La2ZnIrO6 (R-3) was studied in r2SCAN shifted to the HSE06 gap, where its n(E ⊥ c) at 589 nm equals 1.27 and its nc(589 nm) equals 0.74. Within r2SCAN+rVV10 shifted to the HSE06 gap, Ba3V2Se8 (R-3m, #166) is found to have a n(E ⊥ c) at 589 nm of 3.38 and a nc(589 nm) of 3.70. Within r2SCAN+rVV10 shifted to the HSE06 gap, Li2BaSnSe4 (I-42m) is found to have a n(E ⊥ c) at 589 nm of 2.51 and a nc(589 nm) of 2.45. Within r2SCAN+rVV10 shifted to the HSE06 gap, BaAuSbSe3 (P21/m, #11) is found to have an a-axis refractive index at 589 nm of 3.78, an index of refraction at 589 nm for light polarized perpendicular to the ab-plane of 3.83 and a refractive index along the b axis at 589 nm of 3.95. Within r2SCAN+rVV10 shifted to the HSE06 gap, C15H14O7 (P21, #4) is found to have a refractive index at 589 nm for light polarized almost perpendicular to the bc plane of 1.66, a refractive index n for 589 nm light polarised at 9° to the c axis of 1.67 and a refractive index along the b axis at 589 nm of 1.72. MgAlF5 (P212121, #19) was studied in r2SCAN shifted to the HSE06 gap, where its a-axis refractive index at 589 nm equals 1.38, its refractive index along the b axis at 589 nm equals 1.39 and its nc(589 nm) equals 1.39. Within r2SCAN shifted to the HSE06 gap, Li3Nb7O19 (P63/m, #176) is found to have a n(E ⊥ c) at 589 nm of 2.37 and a nc(589 nm) of 2.44. Within r2SCAN shifted to the HSE06 gap, LaAuO (R-3m) is found to have a n(E ⊥ c) at 589 nm of 3.61 and a nc(589 nm) of 4.12. Within r2SCAN+rVV10 shifted to the HSE06 gap, C5H5Cl2CuNO (P21/c, #14) is found to have a refractive index n for 589 nm light polarised at 32° to the c axis of 1.74, a refractive index n at 15° from [100] (λ = 589 nm) of 1.89 and a refractive index along the b axis at 589 nm of 1.95. Within r2SCAN shifted to the HSE06 gap, CaTa2N4 (Cmcm) is found to have an a-axis refractive index at 589 nm of 3.90, a refractive index along the b axis at 589 nm of 3.12 and a nc(589 nm) of 3.31. Within r2SCAN shifted to the HSE06 gap, K2CeNpN4 (P2/m) is found to have a 589 nm index of refraction with vibration direction nearly normal to (001) of 2.25, a refractive index along the b axis at 589 nm of 2.88 and a refractive index n at 5° from [100] (λ = 589 nm) of 3.03. Within r2SCAN shifted to the HSE06 gap, CsNdCr2O8 (P2/c, #13) is found to have a refractive index n for 589 nm light polarised at 31° to the c axis of 1.93, a refractive index n at 24° from [100] (λ = 589 nm) of 2.07 and a refractive index along the b axis at 589 nm of 2.08. Within r2SCAN+U shifted to the HSE06 gap, TbNiNpO6 (P-31c, #163) is found to have a n(E ⊥ c) at 589 nm of 2.37 and a nc(589 nm) of 2.22. EuSiF6 (R-3m, #166) was studied in r2SCAN shifted to the HSE06 gap, where its n(E ⊥ c) at 589 nm equals 1.49 and its nc(589 nm) equals 1.51. Within r2SCAN shifted to the HSE06 gap, Y4Ti3SnO14 (R-3m, #166) is found to have a n(E ⊥ c) at 589 nm of 2.17 and a nc(589 nm) of 2.12. Within r2SCAN+rVV10 shifted to the HSE06 gap, Cs2NbSe2S (C2/m, #12) is found to have a refractive index along the b axis at 589 nm of 2.12, a refractive index n at 6° from [100] (λ = 589 nm) of 2.35 and a 589 nm index of refraction with vibration direction nearly normal to (001) of 2.47. LiZnCl3 (Cmc21, #36) was studied in r2SCAN+rVV10 shifted to the HSE06 gap, where its a-axis refractive index at 589 nm equals 1.75, its refractive index along the b axis at 589 nm equals 1.74 and its nc(589 nm) equals 1.77. Within r2SCAN+rVV10 shifted to the HSE06 gap, Sn2TeSe6 (C2/m, #12) is found to have a refractive index n for 589 nm light polarised at 39° to the c axis of 3.23, a refractive index along the b axis at 589 nm of 3.39 and a refractive index n at 26° from [100] (λ = 589 nm) of 3.45. Within r2SCAN shifted to the HSE06 gap, FrPbF5 (Imma, #74) is found to have an a-axis refractive index at 589 nm of 1.50, a refractive index along the b axis at 589 nm of 1.55 and a nc(589 nm) of 1.55. Within r2SCAN+rVV10 shifted to the HSE06 gap, GdHBrF (R-3m) is found to have a n(E ⊥ c) at 589 nm of 1.97 and a nc(589 nm) of 1.88. Within r2SCAN shifted to the HSE06 gap, CaFeOSe (Cmc21, #36) is found to have an a-axis refractive index at 589 nm of 2.37, a refractive index along the b axis at 589 nm of 2.21 and a nc(589 nm) of 2.25. CuCd2InS4 (I-42m) was studied in r2SCAN shifted to the HSE06 gap, where its n(E ⊥ c) at 589 nm equals 2.68 and its nc(589 nm) equals 2.57. Al2AsSe4 (P4/nnc, #126) was studied in r2SCAN+rVV10 shifted to the HSE06 gap, where its n(E ⊥ c) at 589 nm equals 3.58 and its nc(589 nm) equals 2.77. Within r2SCAN+rVV10 shifted to the HSE06 gap, C22H14O (P-1, #2) is found to have a refractive index n for 589 nm light polarised at 27° to the c axis of 1.65, a refractive index n at 57° from [100] (λ = 589 nm) of 2.09 and a n(589 nm) at 35° from the b axis of 2.30.